Task: estimate the DFT (r2SCAN) result for O3 Ru1 Sr1 [Pnma, No. 62] (+2.25% [100]/[010] shear strain).
Answer: average nearest-neighbor distance 2.084 Å, shortest O–neighbor distance in the first coordination shell 1.979 Å and maximum first-shell O–neighbour separation r_max 1.992 Å